| crystal | case | theory | remark | result |
|---|---|---|---|---|
| TiN(111) + 1 ML O (next-layer N sites) + 1/3 ML H (on O) | reaction O-H* + Ru(C6H6)(chd) → O-Ru(C6H6)(chd·H)* (Ru(C6H6)(chd) = (benzene)(1,3-cyclohexadiene)ruthenium), 0.93 nm² periodic slab model | rev-vdW-DF2//r2SCAN+rVV10 | not checked against measurements | energy of the adsorbed products relative to the separated reactants, with surface annealing -0.30 eV |
| Si0.5Ge0.5(100), with OH on each dimer's Si and H on its Ge, on alternate sides of the row | reaction Mo(CO)6 → Mo(CO)5* + CO, 1.22 nm² cell | rev-vdW-DF2//r2SCAN+rVV10 | not checked against measurements; one random arrangement of the alloy | E(adsorbed products) − E(separated reactants) 0.26 eV; energy of the separated products relative to the separated reactants 0.48 eV; energy required to desorb the gaseous product 0.21 eV |
| OH-terminated amorphous HfO2 (6.7 OH nm⁻²) | reaction O-H* + HfCl4 → O-HfCl3* + HCl at a full inhibitor layer of pinacolborane (bound by HBpin + H* → BC6H12O2* + H2; 3.3 per nm²), less one molecule per cell,, 1.19 nm² periodic slab model | r2SCAN+rVV10 | not checked against measurements; one patch of a glass that a learned potential made | E(adsorbed products) − E(separated reactants) -0.99 eV; energy of the separated products relative to the separated reactants -0.60 eV |
| Si(110) covered by a monolayer of hydrogen (one atom bound to each uppermost Si) | reaction Si-H* + HfCp(NMe2)3 → Si-Hf(C5H5)(NMe2)2* + HNMe2 (HfCp(NMe2)3 = (cyclopentadienyl)tris(dimethylamido)hafnium), 1.25 nm² periodic slab model | optB88-vdW//r2SCAN+rVV10 | not checked against measurements | energy of the separated products relative to the separated reactants 0.08 eV |